Simulation summary

We ran PBEsol on Nb₃TaMo₄ (P4/mmm, No. 123) and found that its bulk elastic modulus is 236 GPa.
When Ti₂Nb₂FeAl₇ (Imm2, No. 44) is calculated with PET-OMat-S (machine-learned potential), the formation enthalpy is -0.36 eV/atom.